Computed values

[r2SCAN+rVV10] slab model of the orthorhombic Pca21 ZrO2 (110) surface (free-standing, 8 cation layers), polar axis [001], HF-covered surfaces (1 HF/37 Å² each) (remark: not checked against measurements; sensitive to the arrangement of H; the k-mesh can miss a band edge): mean IE of the two faces = 7.46 eV, Eea averaged over the two sides = 3.09 eV, calculated Eg (counting any surface states) = 4.37 eV